{"formula": "Si2V2W", "case": "(100) thin film, about 10 Å thick (on the ordered crystal's own axes), with Ta for the outermost V", "xc": "hybrid DFT (HSE06)", "calculated bandgap [eV]": 0.00}
{"formula": "Co2Si2V", "sg": "I4/mmm", "xc": "optB86b-vdW", "calculated bandgap [eV]": 0.00}
{"formula": "Mg5In", "sg": "Amm2", "case": "(100) surface, 4.8 Å film", "xc": "hybrid DFT (HSE06)", "calculated bandgap [eV]": 0.00}
{"formula": "CeSi2", "sg": "I41/amd", "xc": "BEEF-vdW", "calculated bandgap [eV]": 0.00, "measured": "band gap 0 eV (ThSi2 type, a metal, no gap)"}
{"formula": "ordered Ga0.75Al0.25P0.5Sb0.25As0.25", "sg": "P1", "xc": "rSCAN", "calculated bandgap [eV]": 0.64}
{"formula": "MoPt3(100) slab", "sg": "I4/mmm", "case": "7.7 Å film", "xc": "BLYP", "calculated bandgap [eV]": 0.00}
{"formula": "CoPSc(010) slab", "sg": "Pnma", "case": "5.6 Å film", "xc": "HISS", "calculated bandgap [eV]": 0.00}
{"formula": "Cu3In", "sg": "I4/mmm", "xc": "r2SCAN+SOC", "calculated bandgap [eV]": 0.00}
{"formula": "Al8Mo3(100) slab", "sg": "C2/m", "case": "13.5 Å film", "xc": "HSEsol", "calculated bandgap [eV]": 0.00}
{"formula": "GeSe12Sn5", "sg": "C2", "xc": "hybrid DFT (HSE06)", "calculated bandgap [eV]": 2.32}
{"formula": "Al3CuNi(11-20) slab", "sg": "R3m", "case": "6.9 Å film", "xc": "HISS", "calculated bandgap [eV]": 0.00}
{"formula": "Zr3N4", "sg": "R-3m", "case": "(11-20) surface, 5.1 Å film", "xc": "DFT (r2SCAN)", "calculated bandgap [eV]": 0.91, "measured": "bulk Zr3N4 (phase not stated): band gap 2.2 eV (approximate value)"}
{"formula": "TaTi8(110) slab", "sg": "I4/mmm", "case": "12.2 Å film", "xc": "HSEsol", "calculated bandgap [eV]": 0.00}
{"formula": "LaLuO2(11-20) slab", "sg": "R-3m", "case": "5.1 Å film", "xc": "SG4", "calculated bandgap [eV]": 0.00}
{"formula": "MgSb2Sn2(010) slab", "sg": "Cmc21", "case": "8.6 Å film", "xc": "DFT (r2SCAN)", "calculated bandgap [eV]": 0.20}
{"formula": "ZrTa2SiC4", "sg": "P3m1", "case": "(11-20) surface, 5.0 Å film", "xc": "DFT (PBEsol)", "calculated bandgap [eV]": 0.00}
{"formula": "ordered Ta0.1Nb0.9", "sg": "P4/mmm", "xc": "HSE12s", "calculated bandgap [eV]": 0.00}
{"formula": "GaHgSbTe(11-20) slab", "sg": "R3m", "case": "8.9 Å film", "xc": "DFT (r2SCAN)", "calculated bandgap [eV]": 0.98}
{"formula": "Bi2Ti(100) slab", "sg": "Fddd", "case": "5.7 Å film", "xc": "r2SCAN+SOC", "calculated bandgap [eV]": 0.00}
{"formula": "AuPt2Y3Zn3", "case": "(10-10) thin film, about 13 Å thick", "xc": "hybrid DFT (HSE06)", "calculated bandgap [eV]": 0.00}
{"formula": "ordered Mg0.25Zn0.5Cd0.25S0.25Se0.25Te0.5", "sg": "P1", "xc": "hybrid DFT (HSE06)", "calculated bandgap [eV]": 2.29}
{"formula": "SrSiAs2", "case": "(110) film, about 10 Å thick (on the ordered crystal's own axes), with Bi for the outermost As", "xc": "hybrid DFT (HSE06)", "calculated bandgap [eV]": 1.37}
{"formula": "Pb3SnS4", "sg": "P21/m", "xc": "DFT (PBEsol)", "calculated bandgap [eV]": 0.00}
{"formula": "GaHfTiZn(100) slab", "sg": "I-4m2", "case": "4.1 Å film", "xc": "PBEsol+DMFT", "calculated bandgap [eV]": 0.00}
{"formula": "ordered BaCu2Te1.25Se0.75", "sg": "Pm", "xc": "hybrid DFT (HSE06)", "calculated bandgap [eV]": 1.37}
{"formula": "Cs2Rh2SeS3", "sg": "Cm", "xc": "TASK", "calculated bandgap [eV]": 1.40}
{"formula": "Ir5V", "sg": "Amm2", "xc": "DFT (PBEsol)", "calculated bandgap [eV]": 0.00}
{"formula": "Au2Ca2Zn", "case": "(100) thin film, about 11 Å thick (on the ordered crystal's own axes), with Sr for the outermost Ca", "xc": "DFT (PBEsol)", "calculated bandgap [eV]": 0.00}
{"formula": "AgCl3Sn", "sg": "R-3", "xc": "MGGAC", "calculated bandgap [eV]": 3.32}
{"formula": "Ir8MnRe", "sg": "P4/m", "xc": "PBEsol+DMFT", "calculated bandgap [eV]": 0.00}
{"formula": "InSn3", "case": "(0001) thin film, about 11 Å thick, with Pb for the outermost In", "xc": "hybrid DFT (HSE06)", "calculated bandgap [eV]": 0.00}
{"formula": "PbSnS2", "sg": "C2/m", "case": "(010) surface, 12.3 Å film", "xc": "hybrid DFT (HSE06)", "remark": "doubtful: the cells may differ in a second way, such as a distortion that only some of them made, so their differences needn't come from the stated change", "calculated bandgap [eV]": 1.49, "measured": "bulk PbSnS2 (Pnma): optical gap 1.05 eV"}